Calculated properties

At the r2SCAN level, a Zn atom (bonded to 4 O; 3.62 Å from the defect) at an O vacancy (charge 0; the missing O was bonded to 2 In and 1 Ga; nearest metals Ga at 1.2 Å, In at 1.8 Å, In at 2.6 Å, Ga at 3.3 Å and Zn at 3.6 Å) in reduced-density amorphous InGaZnO4 (ρ = 5.53 g cm⁻³) (remark: not checked against measurements; a learned potential made the glass; with the core hole its sign may differ) shows an initial-state Zn 1s binding energy relative to the average for zinc in the defect-free film of -0.58 eV and a change in the atom's initial-state Zn 1s binding energy on introducing the defect of -0.16 eV.